Calculated properties

## ZrTi2GeO8 [Pm]
GGA-PBEsol results
E_f: -2.8 eV atom⁻¹